Calculated properties

crystal & system & method & lowest Wiberg bond order from Ru to ammonia & highest Wiberg bond order from Ru to ammonia & Wiberg bond order from Ru to hydroxide & lowest Wiberg bond order from Ru to water & highest Wiberg bond order from Ru to water \\
\hline
Ru(NH₃)₃(OH)(H₂O)₂²⁺ (aq) & octahedral structure, 2S + 1 = 2 & ωB97M-V/SMD//B3LYP-D4 with no outer waters & 0.40 & 0.47 & 0.77 & 0.26 & 0.27 \\